gaseous SiMe(OEt)3, name: triethoxy(methyl)silane | binary-encounter-Bethe (BEB) theory on Hartree-Fock orbitals with an ωB97M-V threshold (remark: not checked against measurements) | Maxwellian-averaged ionization rate coefficient at an electron temperature of 2 eV 2.7e-16 m³/s | Maxwellian-averaged ionization rate coefficient at an electron temperature of 3 eV 2.9e-15 m³/s | Maxwellian-averaged ionization rate coefficient at an electron temperature of 5 eV 2.4e-14 m³/s | Maxwellian-averaged ionization rate coefficient at an electron temperature of 10 eV 1.5e-13 m³/s
amorphous HfO2 with a surface OH density of 6.7 nm⁻², O atom (bonded to H and O, and to Hf of the surface; donating an H bond to O) of intact adsorbed H2O2, surface coverage 0.84 nm⁻² | r²SCAN ΔSCF on r²SCAN+rVV10 geometries (remark: not checked against measurements; one small patch, and a learned potential made the glass) | initial-state part of the O 1s shift (relative to O bonded to H and O in gaseous H2O2) -0.23 eV
overall reaction TiCl4(g) + (7/6) Al(CH3)3(g) = TiAl(s) + (1/6) AlCl3(g) + (7/2) CH3Cl(g) | optB88-vdW//rev-vdW-DF2 (remark: this method missed its lab check, putting depositions too far uphill) | electronic reaction energy ΔEr 4.44 eV | reaction Gibbs energy at 200 °C with all gaseous species at partial pressures of 1 bar 3.91 eV | reaction Gibbs energy at 300 °C with all gaseous species at partial pressures of 1 bar 3.79 eV | reaction Gibbs energy at 400 °C with all gaseous species at partial pressures of 1 bar 3.68 eV
Pt in place of one Si atom 2.7 Å below the Si-terminated hexagonal MoSi2(10-11) surface | r²SCAN+rVV10 on rescaled rev-vdW-DF2 geometries (remark: the same calculation in rev-vdW-DF2 missed its lab check on pure metals) | ΔE_sub (Pt from Pt(s), Si to Si(s)) 0.99 eV | ΔE_seg (this site minus the equivalent site at 4.5 Å depth) -0.44 eV
amorphous mixed oxide of indium, gallium and zinc in the atomic proportions 2:2:1, O atom (bonded to 2 In and 2 Zn; 2.46 Å from the defect) at interstitial H (charge -1; as H on metal; nearest metals Zn at 1.9 Å, In at 1.9 Å, In at 2.1 Å, In at 3.2 Å and In at 3.3 Å) | HSE06 on r²SCAN geometries (remark: such values missed their lab check; a learned potential made the glass; usually not the lowest form at this charge) | C_Q(¹⁷O) 1.29 MHz
polar orthorhombic HfO2 whose cation sites are 12.5% Y and 6.25% Ce, with 3.12% of the O sites vacant to compensate, zero stress, single Hf26Y4Ce2O62 SQS, single domain, axis 1 ∥ long axis, axis 3 ∥ P (fluorite reference) | r2SCAN (remark: not checked against measurements; the polar phase is strongly distorted) | C44 67 GPa | C55 60 GPa | C66 64 GPa
gas-phase dissociative electron attachment e⁻ + BH(NHMe)2 → B(NHMe)2⁻ + H | r²SCAN-D4//ωB97X-D3(BJ) (remark: not checked against measurements) | thermochemical onset at 0 K 4.35 eV
α-cristobalite SiO2(101) with 4.9 single silanols per nm², band of the Mo-O stretch of O bonded to Mo and Si (mixed with the Si-O stretch of O bonded to Mo and Si; one mode per cell) at the reacting site before the step O-MoCl4* + H2O + H2O → O-MoCl3(OH)* + HCl + H2O (earlier: MoCl5 binds at O-H and loses Cl as HCl), 1.6 nm² cell | r²SCAN+rVV10 (remark: not checked against measurements) | infrared band strength per cell for out-of-plane polarisation 370 km/mol
amorphous mixed oxide of indium, gallium and zinc in the atomic proportions 2:1:1, In atom (bonded to 5 O; to 4 O without the defect; 2.91 Å from the defect) at an O vacancy holding two H (charge +2; as one H on metal and a hydroxyl; the missing O was bonded to 3 In and 1 Zn; nearest metals Zn at 1.8 Å, In at 2.1 Å, In at 2.4 Å, In at 2.4 Å and Ga at 3.8 Å) | LAK on r²SCAN geometries (remark: such values missed their lab check, which had only other elements; a learned potential made the glass) | C_Q (e²qQ/h) of ¹¹⁵In 295 MHz
gaseous Rh(Me-amd)(CO)2, name: dicarbonyl(N,N'-dimethylacetamidinato)rhodium | ωB97X-D3(BJ) | Hirshfeld partial charge on rhodium 0.22 e | Hirshfeld charge on the N,N'-dimethylacetamidinato ligand -0.13 e | sum of the C and O Hirshfeld charges in each carbonyl ligand -0.04 e
prereaction complex for gas-phase formation of MoO(OSi(OSiH3)3)Cl3 and HCl from MoOCl4 and Si(OH)(OSiH3)3, singlet; second reactant: a molecular model of a lone silanol; surface modeled: silica | ωB97X-D3(BJ) | r(Mo–Cl) of the scissile bond 2.30 Å | Mo–Cl Mayer BO (bond cleaved in the reaction) 1.05 | r(H–O) of the scissile bond 0.97 Å | H–O Mayer BO (bond cleaved in the reaction) 0.89 | separation of the molybdenum and oxygen atoms between which the reaction forms a bond 2.40 Å | Mo-O MBO (bond formed on reaction) 0.21
NO on Al/Ir-terminated IrAl(110) | detailed balance with unit sticking on RPBE//rev-vdW-DF2 (remark: the same calculation in rev-vdW-DF2 missed its lab check on binding energies) | log10 of the desorption rate constant in s⁻¹ at 200 °C 0.1 | log10 of the desorption rate constant in s⁻¹ at 300 °C 2.9 | log10 of the desorption rate constant in s⁻¹ at 400 °C 4.8
amorphous In-Zn oxide (In:Zn = 2:1), Zn atom (bonded to 4 O at 1.93 to 2.01 Å), defect-free, quenched sample 1 | r2SCAN (remark: such values missed their lab check; a learned potential made the glass; the sign means little, as η is near 1) | ⁶⁷Zn quadrupolar coupling constant C_Q -18.2 MHz | quadrupolar asymmetry parameter ηQ 0.91
the gas-phase reaction Si(vinyl)F3 → SiF3 + vinyl | a collision-limit estimate on ωB97M(2)//PBE0-D3(BJ) (remark: not checked against measurements) | log10(k∞,max/s⁻¹) at 200 °C -31.1 | log10(k∞,max/s⁻¹) at 300 °C -22.4 | log10(k∞,max/s⁻¹) at 400 °C -16.2
gaseous IrCp(thf), name: (cyclopentadienyl)(tetrahydrofuran)iridium | PBE0-D3(BJ)//ωB97X-D3(BJ) (remark: a ground state's spin is unsure) | Eel(S = 0) − Eel(S = 1) 0.22 eV
AlH(CH3)2 adsorbed on Al-terminated θ-CuAl2(001) precovered with 21.9 Cu per nm², 1.46 nm² cell | rev-vdW-DF2 (remark: the surface itself rearranges; the layer rearranges into a lower form than its reference; it may split as it lands; the layer has a lower arrangement that the search missed; the layer is metastable) | net Bader charge of the adsorbate 0.21 e | work function shift upon adsorption -0.32 eV | maximum harmonic vibrational wavenumber of the adsorbate 3014 1/cm
amorphous In-Zn oxide (In:Zn = 1:1), O atom (neighbours Zn at 2.05 Å (which has 4 O), In at 2.11 Å (4 O), Zn at 2.14 Å (5 O), Zn at 2.14 Å (5 O); 2.36 Å from the defect) at an O vacancy holding one H (charge -1; as H on metal; the missing O was bonded to 3 In and 1 Zn; nearest metals In at 1.7 Å, In at 2.3 Å, In at 2.5 Å, In at 2.5 Å and Zn at 3.5 Å) | r2SCAN (remark: not checked against measurements; a learned potential made the glass; it may ionize in a larger cell; metals trap two of the electrons, and in HSE06 such forms are almost never as stable as charge +1; without the cell's charged background, about 0.2 eV higher per unit of positive charge; with the core hole its sign may differ) | initial-state ΔBE(O 1s) vs. the O mean in the defect-free film -1.04 eV | initial-state O 1s core-level shift (CLS) from the same atom's binding energy in the pristine structure -0.98 eV
gaseous CH3OO⁺, triplet, cation of: methylperoxyl radical | ωB97X-D3(BJ) (remark: the ion is at best metastable) | C–H bond length 1.088 Å | C–O bond length 1.632 Å | distance between the O atoms 1.201 Å
HCl surface species on an Al3Ta(110) slab with aluminum termination | detailed balance with unit sticking on optB88-vdW//rev-vdW-DF2 (remark: the same calculation in rev-vdW-DF2 missed its lab check on binding energies) | log10 of the desorption rate constant in s⁻¹ at 200 °C 11.0 | log10 of the desorption rate constant in s⁻¹ at 300 °C 11.4 | log10 of the desorption rate constant in s⁻¹ at 400 °C 11.7
gas-phase reaction GaMe3(NH2Me) → GaMe3 + MeNH2 | a collision-limit estimate on CCSD(T)//PBE0-D3(BJ) (remark: not checked against measurements) | log10(k∞,max/s⁻¹) at 200 °C 9.1 | log10(k∞,max/s⁻¹) at 300 °C 10.6 | log10(k∞,max/s⁻¹) at 400 °C 11.6
antipolar orthorhombic (Pbca) HfO2 doped with 6.25 cat.% Ti, film constrained in plane to the (001) net of the polar phase, biaxially strained by -2%, own lowest-energy orientation, alloy modeled by one Hf30Ti2O64 SQS | PBEsol (remark: not checked against measurements) | pseudocubic lattice parameter, shortest axis 4.899 Å | intermediate pseudocubic lattice parameter 5.114 Å | length of the longest pseudocubic cell edge 5.206 Å
gaseous HfCl2, name: hafnium dichloride | binary-encounter-Bethe (BEB) theory on Hartree-Fock orbitals with an ωB97M-V threshold (remark: not checked against measurements; Hartree-Fock's electronic state may differ from DFT's) | maximum total ionisation cross section by electron impact 11.0 Å² | electron impact energy at maximum σ_ion 65 eV
a-InGaZnO4, O atom (bonded to 1 In, 1 Ga and 2 Zn; 2.98 Å from the defect) at an O vacancy holding one H (charge -1; as H on metal; the missing O was bonded to 1 In and 2 Zn; nearest metals Zn at 1.9 Å, In at 2.2 Å, Zn at 2.4 Å, Ga at 3.0 Å and Zn at 3.5 Å) | LAK on r²SCAN geometries (remark: such values missed their lab check; a learned potential made the glass; metals trap two of the electrons, and in HSE06 such forms are almost never as stable as charge +1) | C_Q(¹⁷O) 3.18 MHz
CH3C(C)CC(CH3)CHO adsorbed on Ru(10-11) | rev-vdW-DF2 | minimum adsorbate–surface C–Ru distance 2.05 Å | minimum adsorbate–surface H–Ru distance 1.93 Å | minimum adsorbate–surface O–Ru distance 2.13 Å | maximum C-C bond length within the adsorbate 1.50 Å | intra-adsorbate C–H bond length 1.17 Å | intra-adsorbate C–O bond length 1.38 Å